Computed values

- Ga<sub>6</sub>AlSb<sub>7</sub> (Cm), substitutional Pb impurity at the Ga site (site 2 of 6), 1 out of 18: LDA (remark: doubtful: it includes the strain energy of another functional's geometry) ΔE<sub>sub</sub> 1.0 eV
- Sc<sub>5</sub>Co<sub>2</sub>As (Fmmm), substitutional Ge impurity at the As site, 1 out of 4: HSE06 ΔE<sub>sub</sub> 1.1 eV
- ScRh<sub>6</sub>Ga<sub>5</sub> (C2/m), substitutional Ge impurity at the Ga site (site 3 of 3), 1 out of 15: r2SCAN ΔE<sub>sub</sub> 1.0 eV
- Si3CGe2 (P3m1), As substituting for Ge (site 1 of 2), 1 in 8: LDA (remark: doubtful: it includes the strain energy of another functional's geometry) ΔE<sub>sub</sub> -0.1 eV